## wurtzite AlN, defect pair of a H interstitial and a H interstitial (H_i–H_i)
HSE results
charge-state transition level (2+/0) referenced to the VBM: 2.30 eV
charge-state transition level (2+/0) under the CBM: 3.30 eV
charge-state transition level (0/2-) referenced to the VBM: 4.21 eV
charge-state transition level (0/2-) under the CBM: 1.38 eV

## 4H-SiC (P63mc), As on Si's site next to interstitial F
r²SCAN results
charge-state transition level (2+/0) referenced to the VBM: 0.06 eV

## BaCu2SnS4 (P3_121, no. 152), Ba-on-Cu antisite (Ba_Cu)
HSE results
charge-state transition level (+/-) referenced to the VBM: 1.28 eV
charge-state transition level (+/-) under the CBM: 0.32 eV

## SrSnO3 (Imma, no. 74), substitutional N impurity at the O site (N_O), 8g (0.25, 0.04, 0.25)
HSE results
remark: The perfect crystal gains by a distortion that a defect or a carrier set off in another calculation, so it is probably unstable at 0 K, and these numbers are for the undistorted form
charge-state transition level (+/0) referenced to the VBM: 1.28 eV
charge-state transition level (+/0) under the CBM: 2.19 eV
charge-state transition level (0/-) referenced to the VBM: 2.24 eV
charge-state transition level (0/-) under the CBM: 1.23 eV